We ran transition-state theory on ωB97M-V//r2SCAN+rVV10 on the reaction O-Fe(C5H5)* + HCOOH → O-Fe(O2CH)* + CpH (co-reactant's ligand exchange; following O-H* + FeCp2 → O-Fe(C5H5)* + CpH; the grafted Fe is bonded to one O and one OH of the surface) on α-cristobalite SiO2(101) with 4.9 single silanols per nm² (1.63 nm² cell) (remark: r2SCAN+rVV10 missed its lab check on barriers) and found that its log10 of the rate constant in s⁻¹ from the adsorbed state at 300 °C is 7.7 and its log10 of the rate constant in s⁻¹ from the adsorbed state at 400 °C is 8.5.